First-principles data

With PBEsol+SOC, we obtain for monoclinic Eu2CN2Cl2(100) (space group C2/m) (9.4 Å film) an E_surf of 0.75 J m⁻².
With r2SCAN meta-GGA, we obtain for tetragonal yttrium indium selenide Y5InSe4(100) (space group I4/m) (9.2 Å film) an E_surf of 0.86 J m⁻².
Calculations on rhombohedral Ga5N2PAs2(11-20) (space group R3m) (7.3 Å film) with HSE06 hybrid DFT (remark: doubtful: it includes the strain energy of another functional's geometry) yield an E_surf of 0.24 J m⁻².
Calculations on tetragonal intermetallic RuZn4(110) (space group I4/m) (13.2 Å film) with rev-vdW-DF2 (remark: doubtful: it includes the strain energy of another functional's geometry) yield an E_surf of 1.16 J m⁻².
With r²SCAN+SOC, we obtain for tetragonal intermetallic Ti5Rh4Pt(110) (space group P4/mmm) (4.1 Å film) (remark: doubtful: it includes the strain energy of another functional's geometry) an E_surf of 2.01 J m⁻².
With vdW-DF-cx, we obtain for tetragonal VW2Ge3Si3(110) (space group I4mm) (9.1 Å film) (remark: doubtful: it includes the strain energy of another functional's geometry) an E_surf of 2.36 J m⁻².
With DFT (PBEsol), we obtain for tetragonal intermetallic MgPdGa(100) (space group I4mm) (6.5 Å film) an E_surf of 1.38 J m⁻².
With DFT (PBEsol), we obtain for monoclinic Ca4PBr5(010) (space group C2/m) (8.3 Å film) an E_surf of 0.52 J m⁻².
Calculations on tetragonal intermetallic MoIr(110) (space group P4/mmm) (3.9 Å film) with HSE06 hybrid DFT (remark: doubtful: it includes the strain energy of another functional's geometry) yield an E_surf of 3.32 J m⁻².
Calculations on tetragonal calcium aluminum nitride Ca4Al2N(110) (space group I41/amd) (5.1 Å film) with PET-OMAD-S (machine-learned potential) yield an E_surf of 0.81 J m⁻².
Calculations on orthorhombic lutetium copper oxide LuCuO3(100) (space group Pnma) (6.1 Å film) with DFT (PBEsol) yield an E_surf of 1.10 J m⁻².
With DFT (PBEsol), we obtain for orthorhombic palladium indium germanide Pd5In2Ge(100) (space group Pbam) (8.4 Å film) an E_surf of 1.17 J m⁻².